First-principles data

## Ce4O4S3 (Pbam, #55)
r2SCAN meta-GGA results
n(Ce 5d) per atom summed over filled states: 1.4
occupied Ce 5d band centre relative to EF: -4.19 eV
n(Ce 4f) per atom summed over filled states: 1.0
occupied Ce 4f band centre relative to EF: -1.52 eV
n(O 2p) per atom summed over filled states: 4.6
occupied O 2p band centre relative to EF: -4.13 eV